With r2SCAN, we obtain for an O atom (bonded to 1 In and 2 Ga at 1.81 to 2.14 Å) in a-InGaZnO4 (low density, 4.75 g/cc) (pristine, quenched model 3) (remark: such values missed their lab check; a learned potential made the glass) a ¹⁷O NMR quadrupolar coupling parameter C_Q of 5.29 MHz and an electric field gradient asymmetry parameter of 0.52.